DFT results

1. amorphous In-Ga-Zn oxide (In:Ga:Zn = 2:3:1), O atom (of a hydroxyl; neighbours Ga at 2.03 Å (which has 5 O), Ga at 2.05 Å (6 O), Ga at 2.28 Å (6 O); H at 0.978 Å; 0.98 Å from the defect) at interstitial H (charge +1; as a hydroxyl; nearest metals Ga at 2.4 Å, Ga at 2.5 Å, In at 2.7 Å, Ga at 2.9 Å and Ga at 3.0 Å): LAK with a full core hole on r2SCAN geometries (remark: such values missed their lab check; a learned potential made the glass) shift in the O K-edge absorption threshold with respect to the same atom without the defect 1.63 eV, E_centroid(with defect) − E_centroid(without defect) for the same atom's O K-edge absorption 0.54 eV